First-principles data

zinc-blende indium phosphide(1 1 0) surface (#216), 12.6 Å film by optB86b-vdW → electron affinity (EA) 4.38 eV [experimental value: electron affinity 4.38 eV (single crystal, (110) face, photoelectric threshold minus gap)]
titanium dioxide(10-11) surface (#154), 7.8 Å film by GGA-PBEsol → surface energy 0.28 J/m2 [experimental value: TiO2 (rutile, P42/mnm): mean surface energy 2.2 J/m² (calorimetry)]
ordered Ta$_{0.25}$Nb$_{0.75}$N (#25) by revTPSS (remark: doubtful: it includes the strain energy of another functional's geometry) → formation energy from the elements -1.24 eV/atom
In4Sb3As (P-43m), neutral In vacancy, 32-atom cell by DFT-LDA (remark: doubtful) → total spin moment per cell 0.922 Bohr magnetons